{"compound": "Mo(N(CH3)2)4 adsorbed on Si-terminated tetragonal MoSi2(112) precovered with 4.8 CH3 per nm²", "system": "surface cell area 1.65 nm²", "method": "rev-vdW-DF2", "longest Mo-N bond length in the adsorbate [angstrom]": 1.95, "length of the C–N bond in the adsorbed state [angstrom]": 1.46}
{"compound": "shorted thin-film capacitor of wurtzite-structured Al0.67Sc0.33N(0001) with Ti-terminated TiN(111) as top and bottom electrodes", "system": "8 cation planes thick, ordered alloy with zigzag chains of the rarer cation, rock-salt TiN strained to fit the film, abrupt single-domain model, with Ru in place of the metal of the electrode's first plane at its top interface, polarized toward the top interface, planes counted from the interface that the polarization points away from", "method": "r2SCAN+rVV10", "remark": "not checked against measurements; the electrode is strained by up to 5.6%", "polar cation–anion off-centring along the film normal in cation layer 1 [angstrom]": 0.63, "polar cation–anion off-centring along the film normal in cation layer 2 [angstrom]": 0.52, "polar cation–anion off-centring along the film normal in cation layer 3 [angstrom]": 0.53, "polar cation–anion off-centring along the film normal in cation layer 4 [angstrom]": 0.54, "polar cation–anion off-centring along the film normal in cation layer 5 [angstrom]": 0.53, "polar cation–anion off-centring along the film normal in cation layer 6 [angstrom]": 0.54}
{"compound": "N_2O≡Si• dangling bond with added H, near the Si2N2O/Si(001) interface", "system": "within non-crystalline Si2N2O, 3.4 Å from interface no. 2", "method": "r2SCAN meta-GGA", "remark": "one site in one model; a lower structure may be missing; not checked against measurements", "energy gained by binding H, relative to interstitial H 4.5 Å into a-Si2N2O, for E_F at the centre of the Si gap [eV]": -0.28, "H binding energy (positive if bound) relative to interstitial H 4.5 Å into amorphous Si2N2O, Fermi level at the CBM of Si [eV]": 0.48}
{"compound": "reaction Ru(PhEt)(chd)* → Ru(PhEt)* + chd* on Ru(10-11)", "system": "PhEt: ethylbenzene, chd: 1,3-cyclohexadiene", "method": "harmonic transition-state theory on rev-vdW-DF2", "remark": "this method missed its lab check on barriers; an adsorbed state has a lower form, perhaps behind a barrier; only an estimate, as no saddle converged", "log10 of the forward rate coefficient in s⁻¹ at 200 °C": -11.6, "log10 of the forward rate coefficient in s⁻¹ at 300 °C": -7.1, "log10 of the forward rate coefficient in s⁻¹ at 400 °C": -3.9}
{"compound": "monoclinic hafnium oxide", "space_group": "P21/c, #14", "system": "F replacing O adjacent to Sn replacing Hf, charge 0, spin 1/2, on the O site with 3 Hf at a mean 2.08 Å, about C1 symmetry, nucleus: O with 3 Hf at 2.09 to 2.20 Å, 2.55 Å from the atom with the most spin", "method": "DD-PBE0 on HSE06 geometries", "remark": "this charge is never the stable one", "¹⁷O isotropic hyperfine coupling constant [MHz]": -54.0, "electron–nuclear dipolar coupling constant T for ¹⁷O (A∥ = A_iso + 2T) [MHz]": -9.44, "nuclear quadrupole coupling constant of ¹⁷O [MHz]": 0.98, "net unpaired spin inside the atomic Voronoi polyhedron [electrons]": 0.072}
{"compound": "reaction ScCp2Cl* → Sc(cyclo[CCHCHCHCH])CpCl* + H* on Al/Sc-terminated Al3Sc(111) precovered with 6.9 Cl per nm²", "system": "surface cell area 2.03 nm²", "method": "RPBE//rev-vdW-DF2", "TS energy shift, covered minus clean surface, gas-referenced [eV]": 1.55}
{"compound": "gas-phase protolysis Nb(N(CH3)2)5 + CH3CH(CH3)OH → Nb(CH3CH(CH3)O)(N(CH3)2)4 + HN(CH3)2", "method": "ωB97X-D3(BJ)", "Nb-O bond length in the first product (bond formed by the reaction) [angstrom]": 1.94, "MBO(Nb–O) for the new bond in the first product": 0.89, "partial atomic charge (Hirshfeld) on Nb in product 1 [e]": 0.88, "H–N internuclear separation for the new bond in the second-listed product [angstrom]": 1.01, "Mayer bond order of the new H-N bond in the second product": 0.98}
{"compound": "bare AlN(10-10)", "system": "C atom (in C2H6N; bonded to 3 H and N; C-N 1.42 Å) of the adsorbed product of the step Ti(NMe2)4 → Ti(NMe2)3* + NMe2*, coverage 1.08 per nm²", "method": "r2SCAN on r2SCAN+rVV10 geometries", "remark": "the product may have lower forms", "Q_Bader of C (ground state) [e]": 0.41, "C Bader charge (core-hole state, incl. hole charge) [e]": -0.73, "Bader electrons gained by the adsorbate upon core-hole creation (overestimates the charge transfer)": 0.17}
{"compound": "CoCl2 surface with (10-14) orientation", "system": "reaction Co(NMe2)2* → Co vacancy + Co(NMe2)2(g) at a top Co atom (originally bonded to 5 Cl), 1.49 nm² surface cell", "method": "rev-vdW-DF2//r2SCAN+rVV10", "remark": "not checked against measurements; its electronic state is in doubt", "energy required for desorption of the etch product [eV]": 2.61}
{"compound": "CuAu-I ordered In0.5Ga0.5As", "system": "Sb replacing Ga, alloy with ordered site occupancies, energetically preferred defect structure taken separately for each charge", "method": "HSE06 hybrid DFT", "remark": "not checked against measurements", "ΔV_rel (q = +2, E_F = E_V) [Å3]": 18.2, "Ω_rel for q = +2 with E_F at the conduction-band minimum [Å3]": 51.5, "formation energy shift per percent of tensile biaxial (001) strain, q = +2, at E_F = E_V [meV/%]": -141, "uniaxial-stress strain coefficient of the formation energy along [100], indexed in the tetragonal cell, tensile strain positive, q = +2, Fermi energy at the valence-band edge [meV/%]": -69}
{"compound": "added Hf atom in a-Si3N4", "system": "charge state +1, averaged over the lowest-energy site in each cell", "method": "r2SCAN meta-GGA", "remark": "a learned potential made the glass; the guest binds to a flaw of the glass in some cells; charge or spin leaves the guest in some cells", "Bader partial charge of hafnium [e]": 2.35, "total spin magnetic moment [Bohr magnetons]": 1}
{"compound": "a free-standing (101) film of 8 cation layers cut from polar orthorhombic (Pca21) Hf0.5Zr0.5O2", "system": "polar axis c, Hf and Zr in alternate planes, with 1 HCl taken up on each face per 37 Å² cell", "method": "r2SCAN+rVV10", "remark": "not checked against measurements; it may have no barrier to the lower form; only metastable", "percentage change from bulk in the separation of cation layers 1 and 2 (labelled from the positively polarised face) [%]": -16.9, "percentage change from bulk in the separation of cation layers 2 and 3 (labelled from the positively polarised face) [%]": 6.6, "percentage change from bulk in the separation of cation layers 3 and 4 (labelled from the positively polarised face) [%]": -1.7, "percentage change from bulk in the separation of cation layers 4 and 5 (labelled from the positively polarised face) [%]": 2.5, "percentage change from bulk in the separation of cation layers 5 and 6 (labelled from the positively polarised face) [%]": 0.1, "percentage change from bulk in the separation of cation layers 6 and 7 (labelled from the positively polarised face) [%]": 4.2}
{"compound": "reaction SiH4* + Br* → SiH3* + HBr* on Si-terminated Mo3Si(110) precovered with 7.4 Br per nm²", "system": "surface cell area 1.35 nm²", "method": "harmonic transition-state theory on rev-vdW-DF2", "remark": "this method missed its lab check on clean surfaces' barriers; the layer rearranges into a higher form than its reference, and a lower one may exist; an adsorbed state may be short-lived; the barrier may be too high, as the path starts above the reactants' lowest state; only an estimate, as no saddle converged", "log₁₀(k_−1/s⁻¹), reverse step, per site with θ = 1 for each reacting adsorbate, T = 300 °C": -12.1}
{"compound": "amorphous In-Ga-Zn-O (In:Ga:Zn = 1:4:1)", "system": "Ga atom (bonded to 4 O; 3.79 Å from the defect) at an O vacancy (charge 0; the missing O was bonded to 1 Ga and 2 Zn; nearest metals Zn at 1.5 Å, Ga at 1.7 Å, Zn at 1.9 Å, Ga at 3.2 Å and In at 3.6 Å)", "method": "LAK on r2SCAN geometries", "remark": "such values missed their lab check; a learned potential made the glass; includes a lasting rearrangement of the glass", "nuclear quadrupole coupling constant C_Q of ⁷¹Ga [MHz]": 10.1}
{"compound": "Pb/Os(0001) (single adatom)", "method": "transition-state theory on r2SCAN+rVV10", "remark": "this method missed its lab check on barriers; only a scale, as the barrier is under 3 kT", "adatom hop rate per path along the easy diffusion direction at 25 °C [s⁻¹]": 3.7e+10, "adatom hop rate per path along the easy diffusion direction at 100 °C [s⁻¹]": 6.7e+10, "adatom hop rate per path along the easy diffusion direction at 250 °C [s⁻¹]": 1.3e+11, "adatom hop rate per path along the easy diffusion direction at 400 °C [s⁻¹]": 2e+11}
{"compound": "monoclinic zirconia", "system": "W replacing Zr, charge 0, spin 1, about C1 symmetry, nucleus: Zr with 7 O at 2.06 to 2.26 Å, 3.45 Å from the atom with the most spin", "method": "r2SCAN on HSE06 geometries", "net unpaired spin inside the atomic Voronoi polyhedron [electrons]": 0.008}
{"compound": "amorphous In-Ga-Zn-O (In:Ga:Zn = 1:1:2)", "system": "O atom (bonded to 1 Ga and 2 Zn; 3.44 Å from the defect) at an O vacancy with one H 3.1 Å away (charge -1; as H on metal; the missing O was bonded to 2 Ga and 1 Zn; the metals nearest to the vacant site are In at 1.8 Å, Zn at 2.1 Å, Ga at 2.7 Å, In at 3.0 Å and Ga at 3.1 Å)", "method": "r2SCAN meta-GGA", "remark": "not checked against measurements; a learned potential made the glass; it may ionize in a larger cell; metals trap two of the electrons, and in HSE06 such forms are almost never as stable as charge +1; without the cell's charged background, about 0.2 eV higher per unit of positive charge; with the core hole its sign may differ", "initial-state O 1s binding energy relative to the average for oxygen in the defect-free film [eV]": -0.14, "initial-state contribution to the O 1s binding energy shift, referenced to the same atom with no defect present [eV]": -0.11}
{"compound": "the reaction CHN(C)CHCHN* → CHCHN* + CHNC* on Co/Si-terminated CoSi2(110)", "method": "harmonic transition-state theory on r2SCAN+rVV10//rev-vdW-DF2", "remark": "the same calculation in rev-vdW-DF2 missed its lab check on barriers; the surface itself rearranges; the barrier may be far too high, as the path may not begin at the reactant's lowest pose", "log10 of the forward rate coefficient in s⁻¹ at 200 °C": 5.7, "log10 of the forward rate coefficient in s⁻¹ at 300 °C": 7.1, "log10 of the forward rate coefficient in s⁻¹ at 400 °C": 8.1}
{"compound": "molybdenum monocarbide (MoC)", "space_group": "P-6m2, #187", "system": "Ga replacing Mo", "method": "r2SCAN meta-GGA", "partial charge on gallium from Bader analysis [e]": 1.05, "atomic magnetic moment of gallium [Bohr magnetons]": 0, "Ω_rel [Å3]": 0.8, "shortest Ga-C interatomic distance [angstrom]": 2.30, "shortest Ga-Mo interatomic distance [angstrom]": 2.77}
{"compound": "reaction Ir(cod)Cp(g) + 67/4 O2(g) → Ir(s) + 12 CO2(g) + CO(g) + 17/2 H2O(g)", "system": "cod: 1,5-cyclooctadiene", "method": "CCSD(T) with measured sublimation enthalpies", "enthalpy of reaction at 298 K [eV]": -73.13}
{"compound": "OH adsorbed on a (111) rhodium surface already carrying 1.3 acetylacetonate groups per square nanometer", "system": "1.57 nm² cell, acac: acetylacetonate", "method": "RPBE//rev-vdW-DF2", "remark": "the same calculation in rev-vdW-DF2 missed its lab check on clean surfaces", "formation energy w.r.t. H2O(g) + H2(g) [eV]": 0.43}
{"compound": "RuTi", "space_group": "Pm-3m, #221", "system": "vacancy-assisted K migration, at a Ru lattice site with a paired Ru vacancy, rich limits bounded by the pure elements or by spontaneously forming vacancies, no competing compounds included", "method": "r2SCAN meta-GGA", "remark": "this method missed its lab check; diffusion in real samples may be far faster", "diffusion activation energy at the equilibrium vacancy concentration under Ru-rich conditions [eV]": 6.42, "diffusion activation energy at the equilibrium vacancy concentration under Ti-rich conditions [eV]": 4.73}
{"compound": "Si–O bond cleavage in SiF3-OSi(OH)3 (a cluster model of SiO2) by H3PO4 in aqueous solution", "system": "plus 4 explicit H2O, etchant conc. 1 M, proceeding associatively", "method": "r2SCAN-D4/SMD//B3LYP-D4", "remark": "this method missed its lab check; the vibrations don't confirm a saddle", "Gibbs energy change from the separated reactants to the fifth transition state (Si–O bond rupture) at 25 °C [kJ mol⁻¹]": 34.1}
{"compound": "non-crystalline sp² BN", "system": "reaction B-N + HCl → B-Cl + H-N of one molecule with one B-N bond, one typical bond, r = 1.44 Å, θ(B–N–B) = 110°/119° to it, nearest neighbors of attacked B: 3 N, of leaving N: 3 B", "method": "r2SCAN+rVV10", "remark": "this method missed its lab check on reaction energies; the glass is a bond-switching model", "reaction energy relative to the gas-phase molecule and the pristine glass (negative = exothermic) [eV]": 1.13}